Relaxed structures from a DFT study of interstitial O near the interface of amorphous Al2O3 on amorphous In3GaZn2O8

They can include metastable forms and reference structures, such as a clean host or a free molecule. Learned potentials proposed many of the starting structures, and made any amorphous part.

A periodic cell (Al104Ga20In60O317Zn40, charge -2), relaxed in HSE06:
541
Lattice="11 11 0 -11 11 0 0 0 26.1985" pbc="T T T"
O -3.449 9.424 0.225
O 7.543 9.495 0.236
O 0.317 10.021 0.193
O 0.344 21.141 0.218
In -2.727 14.512 0.29
In -2.74 3.506 0.409
In 2.599 3.753 0.622
O -5.457 7.148 0.626
O 5.561 7.198 0.594
Zn -7.389 11.331 0.743
Zn 3.583 11.302 0.732
In 2.608 14.691 0.72
Zn -4.046 11.18 0.809
Zn 6.865 11.231 0.782
O -1.733 5.149 1.022
Ga -5.231 16.316 1.01
Ga -5.26 5.262 1.068
In 3.492 7.474 1.103
O 1.332 7.706 1.137
In -1.595 9.06 1.055
O -4.988 14.142 1.061
O -1.81 16.161 1.085
In 3.472 18.457 1.085
O 1.332 18.797 1.131
In -1.622 20.217 1.105
O 6.003 14.184 1.174
In -0.082 17.258 1.252
O 3.898 5.217 1.385
In 0.123 6.009 1.408
O 3.864 16.207 1.434
Zn 0.033 13.28 1.532
Zn 0.086 2.431 1.627
O -1.78 2.261 1.728
O 3.285 9.644 1.728
O -7.711 9.68 1.739
O -1.84 13.255 1.657
O -7.694 13.024 1.895
O 3.382 12.955 1.859
Zn 1.341 9.718 1.953
Zn -9.645 9.769 1.965
O 1.08 3.999 2.263
O -1.512 7.465 2.394
O -5.132 11.114 2.412
O -1.58 18.549 2.374
O 5.883 11.097 2.453
O 1.302 14.431 2.485
O -2.142 10.466 2.563
O 8.872 10.547 2.633
O 0.868 11.688 2.555
O -10.119 11.816 2.61
Zn -2.504 5.708 2.724
In -5.606 13.122 2.721
O -4.443 5.66 2.753
In 5.339 13.088 2.801
O -4.506 16.654 2.754
Zn -2.564 16.688 2.78
O -7.108 7.255 3.139
O 3.947 7.27 3.16
Zn 4.166 5.158 3.402
Ga 2.263 12.698 3.397
Zn 4.104 16.166 3.437
Ga -0.67 11.036 3.501
Ga -8.615 12.561 3.491
Zn -2.122 13.667 3.497
O 0.534 17.43 3.489
Zn -2.116 2.696 3.559
O 0.596 6.503 3.627
In -6.757 9.42 3.59
In 4.256 9.512 3.58
Ga 10.355 11.102 3.554
O 0.258 20.438 3.625
O 0.242 9.394 3.666
O -3.836 12.939 3.942
O -1.537 4.483 4.038
O 7.163 12.965 3.961
O -1.567 15.444 4.024
Ga -0.785 7.721 4.117
O -6.255 14.466 4.127
Ga -0.805 18.7 4.077
O -4.874 8.922 4.19
O 6.112 8.954 4.24
In -3.751 10.693 4.155
In 7.265 10.706 4.185
O 3.518 11.434 4.234
O 4.727 14.508 4.181
Zn 2.262 18.073 4.244
In 0.673 4.445 4.31
Zn 2.353 7.103 4.296
O -7.49 11.322 4.298
In 0.633 15.386 4.277
In -4.56 6.888 4.561
In 6.393 6.92 4.585
O -0.98 12.437 4.593
O -0.956 1.485 4.666
O 2.705 5.261 4.827
O 2.633 16.255 4.825
O 1.779 2.59 4.902
O -2.46 7.138 4.985
O 1.767 13.545 4.983
O -2.474 18.119 4.951
O -8.091 8.655 5.21
O 2.923 8.725 5.235
Zn 1.153 9.476 5.437
Zn 1.174 20.477 5.389
O -2.218 10.161 5.613
O 8.827 10.179 5.625
In -4.719 13.879 5.596
In 6.303 13.89 5.626
O -4.125 4.992 5.677
O -4.165 15.998 5.667
O -0.162 19.058 5.836
O -0.199 8.093 5.928
O -4.675 11.498 5.991
Zn 4.302 11.533 6.007
O 6.343 11.517 6.002
In -2.025 4.945 6.079
Zn -6.687 11.515 6.051
In -2.052 15.939 6.055
O -5.825 6.93 6.238
In 3.071 14.867 6.233
O 0.102 15.866 6.244
In 3.069 3.927 6.285
O 0.134 4.87 6.291
O 5.133 6.938 6.271
In -1.845 12.044 6.486
In 9.157 12.046 6.539
Zn 1.143 1.623 6.555
Zn 1.159 12.562 6.582
O -6.523 13.412 6.601
O 4.51 13.404 6.621
O -2.919 13.936 6.734
O -2.899 2.946 6.777
In -2.167 8.375 6.82
In -2.118 19.389 6.823
O 1.073 10.635 6.933
O -9.876 10.67 6.859
Zn 0.353 6.582 7.096
In -7.122 8.216 7.1
In 3.876 8.282 7.121
Zn 0.361 17.565 7.05
Zn -5.14 5.472 7.3
Zn -5.152 16.471 7.309
O -0.421 2.102 7.511
O -0.432 13.104 7.464
O -6.677 10.242 7.562
O 4.301 10.314 7.582
O -1.677 17.392 7.613
O -1.675 6.4 7.652
O 2.099 2.847 7.808
O 2.116 13.806 7.801
O 1.777 18.758 7.842
O 1.737 7.765 7.914
O 7.155 8.751 7.915
O -3.815 8.723 8.017
In -4.552 10.739 7.989
In 6.434 10.778 8.001
O 4.152 15.724 8.05
O 4.143 4.729 8.078
Ga 0.919 20.473 8.212
Ga 0.881 9.465 8.307
O -2.638 11.55 8.4
O 8.361 11.568 8.455
In -7.002 13.523 8.707
In 4.002 13.521 8.707
O -0.823 20.079 8.71
In -3.218 13.763 8.846
O -4.186 4.841 8.91
O -5.05 12.719 8.911
O 5.961 12.732 8.949
In 7.767 13.812 8.885
O -4.202 15.814 8.909
O -0.844 9.183 8.964
In 0.341 13.99 9.138
In 0.328 3.038 9.165
O -6.612 7.988 9.2
O 4.364 8.027 9.197
Zn -2.388 16.581 9.245
Zn -2.385 5.631 9.295
O -1.588 14.833 9.708
O -1.599 3.871 9.781
In 6.535 8.146 9.808
O -9.201 9.618 9.831
In -7.053 10.036 9.807
Zn 2.2 18.512 9.807
Zn 2.211 7.509 9.861
In -4.448 8.146 9.938
O 1.846 9.627 9.877
In 3.969 10.079 9.868
O -7.707 11.975 9.88
In 4.752 5.243 10.043
O 3.32 12.037 9.998
In 4.752 16.236 10.007
O 6.077 10.169 10.142
O -4.948 10.187 10.163
In -1.718 11.066 10.212
O -0.09 1.286 10.315
In 9.229 11.169 10.283
O -0.076 12.241 10.271
Ga -0.892 19.078 10.3
O 1.779 14.785 10.395
O -2.537 18.223 10.353
O 1.676 3.895 10.467
O -2.525 7.207 10.495
Ga -0.9 8.12 10.537
Zn -9.42 11.469 10.649
O 0.459 17.914 10.617
Zn 1.573 11.431 10.698
O -6.503 14.29 10.699
O 4.572 14.287 10.701
O 0.478 6.978 10.772
Zn -5.065 12.544 10.87
O -3.034 12.66 10.87
Zn 5.911 12.67 10.948
O 7.941 12.747 10.947
O 3.142 17.332 11.022
O 3.158 6.349 11.08
O -5.038 6.462 11.132
O 5.96 6.548 11.094
O -1.185 20.536 11.489
Ga 2.884 2.986 11.608
Ga 2.95 13.85 11.582
O -1.22 9.566 11.701
In 1.358 16.34 11.836
In -1.891 13.975 11.946
In -1.856 3.029 12.017
In 1.284 5.434 12.01
O -7.308 9.505 11.985
O 3.689 9.556 12.054
Zn -3.188 17.502 12.116
Zn -3.173 6.458 12.26
In -6.555 7.443 12.277
In 4.462 7.51 12.289
O 2.087 12.387 12.313
O -8.901 12.456 12.273
O -0.195 14.96 12.394
O -3.109 15.637 12.522
O -0.222 4.039 12.595
O -4.783 8.508 12.635
O -5.67 12.213 12.625
O 6.2 8.571 12.718
O 5.324 12.261 12.72
O -3.018 4.63 12.807
Zn -5.549 10.31 12.752
O 2.899 15.183 12.843
O 2.819 4.267 12.914
Zn 5.452 10.358 12.869
O -0.968 1.398 13.297
O -0.987 12.387 13.299
Ga -1.103 20.012 13.286
Ga -1.137 9.064 13.546
O -2.331 18.64 13.471
Ga 0.853 1.506 13.595
O -2.348 7.649 13.625
In -8.562 9.421 13.635
Ga 0.828 12.44 13.613
In 2.42 9.397 13.714
O 0.586 19.395 13.731
O 0.554 8.421 13.903
O 3.428 7.511 14.028
O 0.818 16.691 13.954
O 3.37 18.498 13.984
Ga -5.151 13.128 14.098
Al -0.076 15.217 14.113
O 0.692 5.767 14.187
Ga 5.907 13.084 14.233
O -3.318 13.483 14.203
O -5.353 14.966 14.18
Al -3.513 15.294 14.202
Al -0.122 4.248 14.345
Zn 3.839 4.587 14.408
O 7.721 13.392 14.426
O 5.707 14.923 14.384
Zn 3.836 15.435 14.405
Al -3.378 4.227 14.497
O -9.636 10.977 14.503
In -3.988 8.496 14.596
In 7.103 8.514 14.599
O -4.887 10.343 14.637
O 1.373 10.98 14.584
O 6.334 10.458 14.69
O 0.921 13.906 14.72
O 0.926 2.895 14.786
O 9.422 9.964 14.813
O -1.615 15.518 14.905
Al 0.693 18.087 14.93
O -1.694 10.012 15.059
Al 0.589 7.176 15.194
In 9.184 12.116 15.239
In -1.948 12.164 15.175
O -1.602 4.261 15.336
O -3.736 16.738 15.329
O -3.71 5.712 15.507
O -7.996 9.348 15.699
O -5.943 12.616 15.734
Al -7.421 7.602 15.836
O 3.085 9.4 15.751
O -0.847 18.245 15.845
O -5.484 7.631 15.928
Al 3.653 7.651 15.881
O 5.238 12.571 15.94
O 3.977 16.745 15.927
Al -2.041 16.914 15.928
O 4.076 5.794 15.967
O 5.631 7.704 15.951
O -0.843 7.44 16.181
Al -9.198 10.538 16.214
Al -5.06 11.113 16.184
O 1.864 17.858 16.197
O 3.005 3.573 16.278
O 1.945 6.919 16.265
Al 1.826 10.543 16.306
Al 6.153 11.076 16.301
O 2.982 14.511 16.276
Al -1.258 19.97 16.28
Al -5.308 5.792 16.405
Al 5.803 5.877 16.434
Al -2.32 6.495 16.406
O -3.494 11.758 16.505
Al 1.191 13.64 16.481
Al 1.235 2.664 16.552
O -3.061 8.2 16.63
O 8.062 8.538 16.623
O -0.639 13.077 16.646
Al 2.372 5.227 16.708
Al 2.326 16.172 16.712
O -0.59 2.062 16.759
Al -1.41 9.293 16.773
O 7.829 11.448 16.779
O -8.92 12.144 16.828
O 2.032 12.168 16.923
Al -6.461 13.896 16.882
O 0.271 20.73 16.895
O 0.662 4.378 17.006
O 0.388 9.744 17.029
Al 4.496 13.842 16.975
O 0.632 15.306 17.047
Al -1.266 3.711 17.194
O -5.208 15.16 17.2
O -5.574 9.861 17.347
O 5.671 15.157 17.269
O 5.52 9.874 17.419
Al -4.639 8.233 17.495
Al 6.535 8.302 17.502
Al -1.237 14.511 17.496
O -2.137 16.086 17.481
O -2.147 5.275 17.704
O 8.021 13.951 17.762
O -7.168 7.762 17.868
O 3.932 7.762 17.886
O -2.891 13.78 17.922
O -4.473 6.366 17.988
O -4.367 17.454 17.97
Al -3.791 4.475 18.143
O -2.165 10.313 18.071
Al -3.692 15.319 18.137
O -8.433 10.277 18.185
Al -2.953 11.969 18.229
Al -6.955 9.421 18.343
O 2.657 10.3 18.266
Al 7.906 12.301 18.317
Al 4.12 9.419 18.371
O -6.756 13.021 18.363
O 2.57 5.297 18.46
O 4.175 13.04 18.482
O 2.515 16.319 18.459
Al -8.432 12.154 18.645
Al 0.815 20.647 18.627
O 1.452 2.604 18.708
Al 0.957 9.6 18.745
Al 2.499 12.153 18.765
O 1.417 13.611 18.887
Al 1.079 4.397 19.034
Al 2.815 6.94 18.97
Al 2.681 17.975 18.953
O -0.787 3.545 19.084
O -4.527 11.567 19.113
Al 1.083 15.393 19.122
O 1.318 19.041 19.14
O -4.342 8.487 19.235
O 6.473 11.672 19.168
O 1.49 7.986 19.256
O 6.829 8.582 19.262
O 9.309 11.934 19.334
O -0.758 14.578 19.255
O -0.856 20.133 19.262
Al -0.132 1.901 19.407
O 0.054 5.781 19.446
O -0.616 9.025 19.414
O -10.23 11.244 19.49
O 0.044 16.806 19.496
O 0.818 11.258 19.569
O -1.7 12.125 19.621
Al -3.825 6.806 19.713
Al -0.126 12.908 19.661
Al -3.774 17.839 19.672
O -3.558 4.762 19.897
Al -1.583 5.074 19.859
Al -1.598 10.364 19.943
Al -5.871 12.558 19.865
O -3.481 15.771 19.867
Al -0.333 18.493 19.922
O -2.099 6.843 20.023
Al -0.27 7.422 19.965
Al 5.056 12.577 19.982
Al -1.553 16.087 20.033
O -6.513 9.415 20.127
O -2.07 17.848 20.055
O 4.542 9.389 20.166
Al -4.627 10.028 20.192
Al 9.465 10.412 20.229
Al 6.376 10.048 20.29
O -7.618 11.933 20.327
O 3.356 11.918 20.439
O 3.411 17.812 20.543
O 3.535 6.745 20.563
O 1.844 4.329 20.885
O -5.102 6.414 20.911
O 5.995 6.438 20.905
O -3.03 10.1 20.938
O -5.083 13.886 20.896
O 5.878 13.871 20.99
O 1.816 15.367 20.95
O 7.971 10.267 21.06
O 0.451 1.945 21.175
Al -6.2 7.816 21.266
Al 4.862 7.796 21.323
Al -4.851 15.683 21.304
Al 6.115 15.663 21.336
Al -7.199 10.558 21.431
Al -10.058 11.241 21.365
O -5.414 11.416 21.355
O 5.574 11.403 21.395
O 0.46 12.927 21.366
O -8.917 9.905 21.542
Al 3.761 10.505 21.479
Al 0.865 11.173 21.455
O -1.182 4.657 21.578
Al 2.965 5.49 21.636
O 2.047 9.838 21.559
O 0.182 18.496 21.62
O 0.154 7.391 21.677
O -0.682 10.408 21.663
O 10.411 10.465 21.695
O -1.192 15.677 21.732
Al 2.936 16.545 21.668
Al 1.366 3.103 22.046
O -4.893 8.813 21.974
O 6.177 8.836 21.997
Al 1.385 14.136 22.137
O 4.385 4.574 22.21
Al -4.529 12.752 22.203
O 4.33 15.594 22.242
Al 6.491 12.723 22.305
Al 1.704 8.143 22.39
Al 1.697 19.214 22.393
Al 0.117 5.724 22.496
Al -3.415 9.492 22.522
O -7.402 8.287 22.577
O 3.614 8.285 22.578
Al 7.558 9.643 22.65
Al 0.141 16.816 22.578
O -2.859 13.201 22.733
O 8.152 13.323 22.687
O -3.833 4.863 22.842
O 1.91 6.28 22.8
O -3.819 15.811 22.831
O 1.903 17.37 22.831
Al -2.176 4.128 22.954
O -8.239 13.412 22.964
O 2.748 13.411 23.047
Al -2.238 14.943 22.958
O -7.023 10.925 23.249
O 0.618 4.021 23.307
Al -0.59 9.91 23.323
O 3.956 10.924 23.287
O -2.044 8.791 23.394
O 0.969 11.377 23.432
O -10.025 11.482 23.407
O 0.702 15.11 23.396
Al -0.533 21.107 23.399
O 8.99 9.012 23.474
Al -6.854 14.38 23.488
Al 4.117 14.406 23.541
O -3.947 10.948 23.557
O 7.019 11.127 23.57
O -5.416 13.35 23.646
O 5.567 13.402 23.705
O -1.19 5.822 23.763
O 0.728 8.777 23.849
Al -8.369 11.852 23.83
Al 2.6 11.836 23.864
O -0.984 17.109 23.863
O 0.734 19.894 23.869
O 5.044 6.481 24.047
O -6.04 6.406 24.13
Al -4.491 5.732 24.247
Al -6.905 7.871 24.195
Al 4.131 7.917 24.206
Al -2.659 12.14 24.18
Al -4.414 16.794 24.214
Al -5.604 10.723 24.29
Al 5.393 10.827 24.32
Al 8.523 12.548 24.259
Al -1.779 7.322 24.398
Al -1.732 18.512 24.416
O -1.233 11.178 24.518
O -1.671 3.356 24.602
O 9.825 11.384 24.567
O -1.67 14.585 24.611
O -3.472 7.07 24.848
O -5.667 9.05 24.815
O 5.354 9.128 24.811
O -3.431 18.177 24.797
Al 0.058 3.859 24.949
Al 0.057 14.856 24.99
Al 0.525 0.651 25.343
O 2.802 8.026 25.342
Al 0.467 11.533 25.282
O -6.984 14.345 25.268
O 3.991 14.395 25.326
O 2.783 19.053 25.341
O -8.653 11.605 25.509
O 2.295 11.579 25.537
O -4.433 4.588 25.596
Al 0.992 8.383 25.609
O -3.543 12.724 25.596
Al -5.334 13.486 25.558
Al 5.674 13.601 25.607
O -4.378 15.695 25.594
Al 1.013 19.512 25.623
O 7.443 12.799 25.66
O -0.763 7.725 25.774
Al -4.49 8.172 25.806
Al 6.53 8.233 25.79
O -5.817 11.692 25.774
O 5.173 11.763 25.819
O 0.346 13.252 25.778
O 0.476 2.356 25.864
O -0.767 18.869 25.864
O 1.031 4.942 25.952
O 0.942 15.833 26.192
